Calculated properties

rev-vdW-DF2 predicts that the surface reaction CH3C(O)2CHC(CH)O(ads) + O(ads) → CH3C(O)2CHC(C)O(ads) + OH(ads) on Mo(110) (remark: not checked against measurements) has a reaction energy with each species adsorbed separately of 0.80 eV.